Computed values

- gas-phase reaction Mn(EtCp)2 + HF → Mn(EtCp)F + EtCpH: transition-state theory on r2SCAN-D4//PBE0-D3(BJ) (remark: not checked against measurements; a ground state's spin is unsure; the products need a change of spin; the barrier from the reactants' complex may be much higher) log10 of the pseudo-first-order rate coefficient (s⁻¹) at 200 °C under 100 Pa of the co-reactant -7.3, log10 of the pseudo-first-order rate coefficient (s⁻¹) at 300 °C under 100 Pa of the co-reactant -5.5, log10 of the pseudo-first-order rate coefficient (s⁻¹) at 400 °C under 100 Pa of the co-reactant -4.1
- gas-phase reaction Sn(NMe2)4 + HF → SnF(NMe2)3 + HNMe2: transition-state theory on ωB97M-V//PBE0-D3(BJ) (remark: not checked against measurements; the reactants first form a complex; the barrier from the reactants' complex may be much higher; at the collision or kT/h limit) log10 of the pseudo-first-order rate coefficient (s⁻¹) at 400 °C under 100 Pa of the co-reactant 6.9
- the gas-phase reaction AlCp3 + H2O → AlCp2(OH) + CpH: transition-state theory on CCSD(T)//PBE0-D3(BJ) (remark: not checked against measurements; the reactants first form a complex; the barrier from the reactants' complex may be much higher) log10 of the pseudo-first-order rate coefficient (s⁻¹) at 200 °C under 100 Pa of the co-reactant 4.4, log10 of the pseudo-first-order rate coefficient (s⁻¹) at 300 °C under 100 Pa of the co-reactant 3.9, log10 of the pseudo-first-order rate coefficient (s⁻¹) at 400 °C under 100 Pa of the co-reactant 3.5
- gas-phase reaction Zr(MeCp)2Me(OMe) + HF → Zr(MeCp)2F(OMe) + CH4: transition-state theory on ωB97M(2)//PBE0-D3(BJ) (remark: not checked against measurements; the reactants first form a complex; the barrier from the reactants' complex may be much higher) log10 of the pseudo-first-order rate coefficient (s⁻¹) at 200 °C under 100 Pa of the co-reactant 1.7, log10 of the pseudo-first-order rate coefficient (s⁻¹) at 300 °C under 100 Pa of the co-reactant 1.8, log10 of the pseudo-first-order rate coefficient (s⁻¹) at 400 °C under 100 Pa of the co-reactant 1.9